Formula  Symmetry  Case  Functional  Remark  Result
amorphous InGaZnO4  -  O atom (bonded to 1 In, 1 Ga and 1 Zn at 1.80 to 2.21 Å), defect-free quenched configuration #3  LAK on r2SCAN geometries  such values missed their lab check; a learned potential made the glass  ¹⁷O quadrupolar coupling constant C_Q -5.33 MHz
amorphous In-Ga-Zn oxide (In:Ga:Zn = 5:1:3)  -  O atom (of a hydroxyl; neighbours In at 2.25 Å (which has 6 O), In at 2.33 Å (5 O), In at 2.42 Å (6 O); H at 0.988 Å; 0.99 Å from the defect) at interstitial H (charge -1; as a hydroxyl; nearest metals Zn at 2.6 Å, In at 2.8 Å, In at 2.9 Å, In at 3.1 Å and In at 3.1 Å)  HSE06 ΔSCF on r2SCAN geometries  a learned potential made the glass; metals trap two of the electrons, and in HSE06 such forms are almost never as stable as charge +1; includes a lasting rearrangement of the glass; without the cell's charged background, about 0.2 eV higher per unit of positive charge  O 1s XPS binding energy shift vs. the mean over O atoms in the defect-free film 0.42 eV
CH4 on amorphous Si3N4 bearing NH2 and NH at 4.3 and 4.3 per nm², respectively  -  non-dissociative adsorption, θ = 0.86 nm⁻²  RPBE-D3//r2SCAN+rVV10  not checked against measurements; one small patch, and a learned potential made the glass; the surface is metastable, as it has a lower form  adsorption energy, defined as E(adsorbate/surface) − E(surface) − E(free adsorbate) -0.21 eV
clean Ru(0001) surface  -  reaction RuO4 → RuO3* + O* at a full inhibitor layer of trichloro(propyl)silane (bound by Si(nPr)Cl3 → SiC3H7Cl* + 2 Cl*; 1.3 per nm²), 1.57 nm² supercell, gas pressure 10 Pa  transition-state theory on rev-vdW-DF2//r2SCAN+rVV10  not checked against measurements; from a constrained structure, not a true saddle; its electronic state is in doubt; other bonds change too; with estimated vibrations  log10(net TOF / s⁻¹) at 150 °C, without competing reactions 4.3; log10(net TOF / s⁻¹) at 250 °C, without competing reactions 4.3; log10(net TOF / s⁻¹) at 350 °C, without competing reactions 4.2
the reaction CNH* → CN* + H* on Co/Si-terminated CoSi2(110)  -  -  harmonic transition-state theory on rev-vdW-DF2  this method missed its lab check on barriers  log10(kf/s⁻¹) at 200 °C 5.7; log10(kf/s⁻¹) at 300 °C 6.8; log10(kf/s⁻¹) at 400 °C 7.6; log10 of the reverse reaction rate per site in s⁻¹ at unit coverages and 300 °C 8.6
amorphous In-Ga-Zn-O (In:Ga:Zn = 3:1:1)  -  12 non-hydroxyl O atoms (those within 4 Å of the defect) at interstitial H (charge +1; as a hydroxyl; nearest metals In at 2.5 Å, Zn at 2.6 Å, In at 2.8 Å, In at 2.8 Å and Zn at 2.8 Å)  r²SCAN  not checked against measurements; a learned potential made the glass; includes a lasting rearrangement of the glass; without the cell's charged background, about 0.2 eV higher per unit of positive charge  mean initial-state O 1s core-level shift (CLS) in binding energy vs. the same atoms without the defect 0.04 eV
gaseous TiCl4(CO)⁺  -  doublet, cation of: carbonyltetrachlorotitanium  ωB97X-D3(BJ)  -  widest Cl–Ti–Cl angle 123 degrees
reaction Cr(CO)5(g) → Cr(CO)4(g) + CO(g)  -  -  ωB97M-V//ωB97X-D3(BJ)  not checked against measurements  bond dissociation energy at 0 K 1.54 eV
YPd2O4  I41/a  crystal structure from r2SCAN  LAK  -  ballistic conductance per unit area across the (001) plane 0.0247 ×10¹⁵ S/m²; ballistic conductance per unit area across the (100) plane 0.289 ×10¹⁵ S/m²; ballistic conductance per unit area across the (110) plane 0.375 ×10¹⁵ S/m²; ballistic conductance per unit area across the (101) plane 0.251 ×10¹⁵ S/m²; ballistic conductance per unit area across the (111) plane 0.348 ×10¹⁵ S/m²
amorphous In-Ga-Zn-O (In:Ga:Zn = 2:2:1)  -  In atom (bonded to 5 O; 3.89 Å from the defect) at interstitial H (charge -1; as H on metal; nearest metals In at 1.8 Å, Ga at 1.9 Å, Zn at 3.3 Å, In at 3.4 Å and In at 3.4 Å)  HSE06 on r2SCAN geometries  such values missed their lab check, which had only other elements; a learned potential made the glass; usually not the lowest form at this charge; includes a lasting rearrangement of the glass  ¹¹⁵In nuclear quadrupole coupling constant (C_Q) 161 MHz
Si2N2O  Cmc21  vacancy of N next to a vacancy of Si, charge 0, spin 1/2, about C1 symmetry, nucleus: Si with 2 O at 1.64 to 1.66 Å and 2 N at 1.76 to 1.80 Å, part of the defect, 3.3 Å from the atom with the most spin  r2SCAN on HSE06 geometries  the isotropic part lacks core polarization  ²⁹Si Fermi contact term 0.35 MHz; ²⁹Si dipolar hyperfine coupling T (A∥ = a_iso + 2T) -0.35 MHz
gas-phase reaction CH2C(NH2)NH2 → CH2CNH2 + NH2  -  -  ωB97M-V//PBE0-D3(BJ)  not checked against measurements  ΔrH(298 K) 427.0 kJ mol⁻¹